DFT results

| crystal | space group | experiment | method | result |
|---|---|---|---|---|
| trigonal Sm2PdGeRu2O12 | P312 | - | r2SCAN+rVV10 | shear modulus 66 GPa; Young's modulus 175 GPa |
| rhombohedral Sn2LiAs2 | R-3m | - | rev-vdW-DF2 | volume 24.5 Å³/atom |
| tetragonal MnNaAs | P4/nmm | density 4.09 g/cm³ (Cu2Sb type, measured density) | r2SCAN | density 4.14 g/cm³; energy above competing phases -174 meV/atom; cohesive energy 3.08 eV/atom |
| orthorhombic Sc2Sr2O5 | Pmma | - | r2SCAN | calculated band gap 2.49 eV |
| orthorhombic TcTa2K3O8F | Cmmm | - | HSE06 | calculated least direct gap 2.56 eV |
| orthorhombic hafnium diarsenide | Pnma | - | r2SCAN+rVV10 | density 9.77 g/cm³; cohesive energy 5.15 eV/atom; states at Fermi level 0.093 per eV per atom |
| Be6SiC4 | P-4m2 | - | r2SCAN | bulk modulus 209 GPa |
| Y2Ge3N4 | I-4m2 | - | r2SCAN | volume 14.0 Å³/atom |